InAl₂PAs₂ (space group I-4m2) / DFT-LDA / hole mass (harmonic mean over directions): 0.196 m_e
zinc-blende BP (space group F-43m) / DFT (r2SCAN) / hole mass (harmonic mean over directions): 0.267 m_e